Calculated properties

Compound, Space group, System, Theory, Remark, Formation energy [eV/atom]
Mg3Zn2Sn, P4/mmm, -, BEEF-vdW, doubtful: it includes the strain energy of another functional's geometry, -0.06
Ca3Pd4Sn2, C2/m, -, r2SCAN+SOC, doubtful: it includes the strain energy of another functional's geometry, -0.77
Hg3SSe2, Cmc21, -, DFT-PBEsol, -, -0.20
La5CoAu2, Pbam, -, MACE-MPA-0 (machine-learned potential), doubtful: it relaxed to a cell whose proportions differ from the given one's by over 8%, -0.49
CdS2Se3Zn4, "Imm2, no. 44", -, DFT-r2SCAN, -, -0.87
Ag2SeSiTe2, "Cmc21, no. 36", -, DFT (LDA), doubtful: it includes the strain energy of another functional's geometry, -0.02
Sc4SbTe2S2, C2/m, -, SG4, doubtful: it includes the strain energy of another functional's geometry, -1.41
GeSSeSn, "P21/m, no. 11", -, rev-vdW-DF2, -, -0.42
Sc3Se2Si, "Immm, no. 71", -, r2SCAN+D3(BJ)-ATM+SOC, doubtful: it includes the strain energy of another functional's geometry, -1.59
As2HfMg, "R3m, no. 160", -, DFT (LDA), doubtful: it includes the strain energy of another functional's geometry, -0.73
GeMn12Si3, "Pm-3m, no. 221", -, DFT-r2SCAN, "doubtful: the cells may be in different spin or electronic states, so their differences needn't come from the stated change", -0.16
Al2Se3, P3m1, "sheet, 1 layer", r2SCAN+D3(BJ), -, -0.92